[r2SCAN+rVV10] clean hexagonal La2O3(0001), surface O atom (bonded to Mo of the adsorbate; 3.6 Å above the adsorbate-free surface's top heavy atom) beside reacted MoF6 (split into F5MoO (with O from the slab, on La) and F (on La)), 0.83 nm⁻² coverage (remark: other products may be lower): O(surface)-Mo(adsorbate) bond distance = 1.66 angstrom